DFT results

Calculations on a free-standing (110) slab of tetragonal (P42/nmc) ZrO2 with 6 cation layers ((a, b, c) = (3.6, 3.6, 5.2) Å for indexing, 2:1 F-for-O exchange on both faces, 1 O replaced per face per 26 Å² cell) with r2SCAN+rVV10 (remark: not checked against measurements) yield an energy of the parent bulk crystal relative to the bulk monoclinic (P21/c) phase of 60.9 meV per cation.